Computed values

crystal  symmetry  case  measured  theory  result
RbAu4In2  I4/mcm  neutral In vacancy, 28-atom cell  -  r²SCAN  average outward displacement of the defect's nearest neighbors -0.025 angstrom; largest host-atom relaxation distance 0.093 angstrom
HgMg4S5  Cm  -  -  r²SCAN  a 7.009 angstrom; b-axis length 4.047 angstrom; c-axis lattice parameter 16.57 angstrom
triclinic Sn2Zn2Sb3P  P1, No. 1  -  -  MACE-MPA-0+D3(BJ) (machine-learned potential)  alloy formation enthalpy from the I-42d parent compounds ZnSnSb2 and ZnSnP2 18.17 meV atom⁻¹
WMoTe4  -  sheet  -  GGA-PBE  workfunction 4.49 eV
tetragonal Al4CoRhRu2  P4/mmm, No. 123  -  -  revPBE  density of states within about 0.4 eV of the Fermi energy 0.474 states/eV per atom
orthorhombic GeSiO4  C2221, No. 20  iron substituting for silicon (Fe_Si), on 1 of 4 sublattice sites  -  HSE  theoretical ε(lowest unoccupied) − ε(highest occupied) 2.475 eV; total magnetic moment per cell 4 μ_B; highest spin moment of any atom 3.369 μ_B
cubic palladium diselenide(010)  -  6.3 Å thick  -  SevenNet-l3i5 (machine-learned potential)  E_surf 0.03 J/m²
monoclinic lithium zirconate  -  -  formation enthalpy = -1762.3 kJ/mol (298 K)  GGA-PBE  ΔEf -2.77 eV/atom
indium phosphide  -  film, in (110) orientation,, ≈8 Å thick, P → N substitution at the outermost P sites  -  GGA-PBEsol  avg. NN distance rNN 2.254 angstrom; vertical height h between the lowest and highest atoms 5.306 angstrom; separation between a replacement atom and the closest atom in the rest of the thin film 2.124 angstrom
orthorhombic MoW5  Cmmm, No. 65  -  -  SevenNet-0 (machine-learned potential)  volume per atom 16.2 Å³/atom
m-hafnium oxide(010)  -  10.4 Å thick  -  GGA-PBE  IP 3.69 eV
Mg2SnS3  Immm  -  -  GGA-PBEsol  directional harmonic mean hole mass ⟨1/mh*⟩⁻¹ 0.225 m0; modulus of rigidity (Hill average) 37.93 GPa; VRH Young's modulus 96.32 GPa; Poisson's ratio (Voigt–Reuss–Hill average) 0.270; longitudinal sound velocity vl (polycrystalline) 5.720 km/s